First-principles data

Task: estimate the r²SCAN+rVV10 result for Rb2CrSe3 (001) in C2/m.
Answer: surface energy 0.3 J/m2

Q: What does r²SCAN+rVV10 give for kesterite Ag2CdSnS4 (101)?
A: The surface energy is 0.5 J/m2.

Q: What does DFT (r2SCAN) give for TiFeCo2 (110) in P4/mmm?
A: The surface energy is 2.4 J/m2.

Q: What does r²SCAN+rVV10 give for Cd14SnTe16 (11-1) in Cm (remark: may be polar)?
A: The surface energy is 0.4 J/m2.

Q: What does r²SCAN+rVV10 give for CuCd2InSe4 (11-1) in Cm?
A: The surface energy is 0.4 J/m2.

Q: What does DFT (r2SCAN) give for HfTa3Co2 (001) in Fmm2 (ISPIN = 1)?
A: The surface energy is 2.8 J/m2.

In the lab, Fe (Im-3m) shows a mean surface energy of 2.1 J/m² (generally measured just below the melting point).
Q: What does DFT (r2SCAN) give for the (11-20) surface of hcp Fe in P63/mmc (remark: perhaps lowered by a distortion)?
A: The surface energy is 1.6 J/m2.

Task: estimate the DFT (r2SCAN) result for orthorhombic Fe3B (101).
Answer: surface energy 2.7 J/m2

Q: What does r²SCAN+rVV10 give for Cs2TiTe3 (111) in Cmcm?
A: The surface energy is 0.2 J/m2.

Q: What does DFT (r2SCAN) give for BaLaAlTiO6 (100) in F-43m (remark: may be polar)?
A: The surface energy is 1.4 J/m2.

Task: estimate the DFT (r2SCAN) result for Mn5Ga2N (010) in Cmmm.
Answer: surface energy 1.1 J/m2

Task: estimate the r²SCAN+rVV10 result for In2Bi (11-20) in P6_3/mmc.
Answer: surface energy 0.4 J/m2

Q: What does DFT (r2SCAN) give for the (201) surface of KTiO(OH)3 in P213?
A: The surface energy is 0.3 J/m2.

Q: What does r²SCAN+rVV10 give for Zn3As2Se6 (310) in I-43m?
A: The surface energy is 0.6 J/m2.

Q: What does DFT (r2SCAN) give for SrIr2As2 (116) in I4/mmm?
A: The surface energy is 0.8 J/m2.

Q: What does DFT (r2SCAN) give for the (213) surface of HfZrO4 in I-4m2?
A: The surface energy is 1.3 J/m2.

Task: estimate the r²SCAN+U+rVV10 result for Mo9O23F8 (010) in Cm.
Answer: surface energy 0.5 J/m2

Q: What does DFT (r2SCAN) give for Ba3SrIn4O10 (110) in P4_2/mmc?
A: The surface energy is 1.0 J/m2.

Task: estimate the DFT (r2SCAN) result for CaPoO3 (0001) in R-3.
Answer: surface energy 0.4 J/m2

Task: estimate the DFT (PBEsol) result for Ca3Sc4O9 (203) in C2/m.
Answer: surface energy 1.2 J/m2

Q: What does DFT (r2SCAN) give for ZnGe(BO3)2 (10-17) in R-3?
A: The surface energy is 0.9 J/m2.

Q: What does DFT (r2SCAN) give for Ni2Al3Si (001) in I4/mmm (ISPIN = 1)?
A: The surface energy is 0.7 J/m2.

Task: estimate the DFT (r2SCAN) result for HfZnGa5P7 (061) in C222 (remark: may be polar).
Answer: surface energy 1.0 J/m2

Task: estimate the DFT (r2SCAN) result for the (21-30) surface of ZrZnIn in P63/mmc.
Answer: surface energy 1.4 J/m2